Calculated properties

phosphorus at the Σ17 (530)[001] symmetric tilt boundary of bcc Mo, A = 0.87 nm² per solute | r²SCAN (remark: this method missed its lab check) | energy change on moving the solute from a substitutional site in bulk Mo to the most stable segregation site: -1.88 eV